Simulation summary

Compound & System & Functional & Remark & Result \\
\hline
amorphous mixed oxide of indium, gallium and zinc in the atomic proportions 1:4:1 & O atom (of a hydroxyl; neighbours Ga at 1.89 Å (which has 4 O), In at 2.35 Å (6 O), Zn at 2.38 Å (5 O); H at 0.970 Å; 0.97 Å from the defect) at interstitial H (charge +1; as a hydroxyl; nearest metals Ga at 2.4 Å, In at 2.7 Å, Ga at 3.0 Å, Zn at 3.1 Å and Ga at 3.4 Å), spectral broadening 1 eV, measured ZnO peak used as the energy calibration standard & LAK with a full core hole on r²SCAN geometries & not checked against measurements; a learned potential made the glass & O K-edge σ$_{abs}$ at peak 1 of 3 1.39 Mb; σ$_{peak}$ (O K-edge, 2nd of 3 peaks) 0.75 Mb; oxygen K-edge X-ray absorption cross section at peak 3 of 3 0.50 Mb \\
InGaZnO$_{4}$ (amorphous, quench rate = 270 K/ps) & O atom (of a hydroxyl; neighbours In at 2.16 Å (which has 6 O), In at 2.25 Å (6 O), Zn at 2.26 Å (5 O), Zn at 2.45 Å (5 O); H at 0.969 Å; 0.97 Å from the defect) at interstitial H (charge +1; as a hydroxyl; nearest metals In at 2.5 Å, Zn at 2.5 Å, Zn at 2.7 Å, Zn at 2.7 Å and In at 2.7 Å), spectral broadening 1 eV, measured ZnO peak used as the energy calibration standard & LAK with a full core hole on r²SCAN geometries & not checked against measurements; a learned potential made the glass & O K-edge σ$_{abs}$ at peak 1 of 2 1.40 Mb; σ$_{peak}$ (O K-edge, 2nd of 2 peaks) 0.84 Mb \\